Simulation summary

crystal; symmetry; case; theory; remark; result
NbPdPt; I4mm; -; WC; doubtful: differences from other cells or methods may come from unequal k-meshes, smearings or other settings; lowest optical phonon frequency at Γ (imaginary shown as negative) 130.5 cm^-1
V2AlC MAX phase; P63/mmc, #194; (10-10) plane strained biaxially by -1.5%, remaining dimensions unchanged; r2SCAN; -; "electron-phonon coupling constant λ 0.308; electronic mean free path at T = 300 K 7.771 nm"
CoNi5; P-6m2, #187; -; r2SCAN; -; ΔEf 0.0 eV atom⁻¹
Be2Mg2Se3Te; R3m, #160; +1% uniaxial deformation along [1-100]; LDA; -; calculated energy gap 0.9 eV